According to PBEsol, N5 Nb2 Ti2 V1 in P3m1, No. 156 has a C33 of 816.8 GPa, a C44 of 169.5 GPa, a Poisson's ratio (Voigt–Reuss–Hill average) of 0.235, an isotropic aggregate VP of 9.194 km/s, an isotropic aggregate VS of 5.413 km/s and a θD from the mean sound velocity of 835.8 K. According to r2SCAN, As2 Cd1 Ge1 in P-4m2, No. 115 has a C33 of 97.31 GPa, a C44 of 35.58 GPa, a Poisson's ratio (Voigt–Reuss–Hill average) of 0.311, an isotropic aggregate VP of 4.177 km/s, an isotropic aggregate VS of 2.187 km/s and a θD from the mean sound velocity of 247.7 K. When As2 Cd1 Ge1 (I-42d) is measured, the Poisson's ratio is 0.32 and the longitudinal speed of sound is 3.78 km/s. When As2 Cd1 Ge1 (chalcopyrite, I-42d) is measured, the Debye temperature is 257 K (4.2 K, from elastic constants). At the PBEsol level, Ag1 Pt3 Ru2 in P4/mmm, No. 123 shows a C33 of 338.5 GPa, a C44 of 109.4 GPa, a Poisson's ratio (Voigt–Reuss–Hill average) of 0.311, an isotropic aggregate VP of 4.876 km/s, an isotropic aggregate VS of 2.553 km/s and a θD from the mean sound velocity of 347.2 K. According to PBEsol, MgLaPt2Al2 in P-3m1 has a C33 of 116.1 GPa, a C44 of 16.50 GPa, a Poisson's ratio (Voigt–Reuss–Hill average) of 0.373, an isotropic aggregate VP of 4.017 km/s, an isotropic aggregate VS of 1.805 km/s and a θD from the mean sound velocity of 225.9 K. At the rVV10 level, Pt3 S5 Te3 Zr1 in P3m1, No. 156 shows a C33 of 38.93 GPa, a C44 of 20.53 GPa and a Poisson's ratio (Voigt–Reuss–Hill average) of 0.252. At the PBEsol level, Cd1 Cl6 Si1 in R-3, No. 148 shows a C33 of 73.00 GPa, a C44 of 19.60 GPa, a Poisson's ratio (Voigt–Reuss–Hill average) of 0.266, an isotropic aggregate VP of 4.036 km/s, an isotropic aggregate VS of 2.279 km/s and a θD from the mean sound velocity of 270.3 K. According to PBEsol, Cs2 F6 Ga1 Rb1 in R-3, No. 148 has a C33 of 49.22 GPa, a C44 of 21.24 GPa, a Poisson's ratio (Voigt–Reuss–Hill average) of 0.334, an isotropic aggregate VP of 3.448 km/s, an isotropic aggregate VS of 1.722 km/s and a θD from the mean sound velocity of 215.6 K. According to HSE06, Ir2 Zn1 Zr1 in P4/mmm, No. 123 has a C33 of 302.1 GPa, a C44 of 105.7 GPa, a Poisson's ratio (Voigt–Reuss–Hill average) of 0.324, an isotropic aggregate VP of 4.825 km/s, an isotropic aggregate VS of 2.462 km/s and a θD from the mean sound velocity of 329.9 K. At the HSE06+D3(BJ) level, TaReS3Se in P3m1 shows a C33 of 100.9 GPa, a C44 of 21.51 GPa and a Poisson's ratio (Voigt–Reuss–Hill average) of 0.328. According to PBEsol, BaHfP2O8 in P-3m1 has a C33 of 82.40 GPa, a C44 of 43.16 GPa, a Poisson's ratio (Voigt–Reuss–Hill average) of 0.251, an isotropic aggregate VP of 5.206 km/s, an isotropic aggregate VS of 3.004 km/s and a θD from the mean sound velocity of 403.6 K. According to HSE06, Au1 Bi1 In1 in P6_3mc, No. 186 has a C33 of 65.47 GPa, a C44 of 10.59 GPa, a Poisson's ratio (Voigt–Reuss–Hill average) of 0.402, an isotropic aggregate VP of 2.634 km/s, an isotropic aggregate VS of 1.065 km/s and a θD from the mean sound velocity of 120.2 K. According to PBEsol, Al1 Sc3 Zn2 in P-3m1, No. 164 has a C33 of 194.8 GPa, a C44 of 43.24 GPa, a Poisson's ratio (Voigt–Reuss–Hill average) of 0.256, an isotropic aggregate VP of 5.756 km/s, an isotropic aggregate VS of 3.297 km/s and a θD from the mean sound velocity of 413.9 K.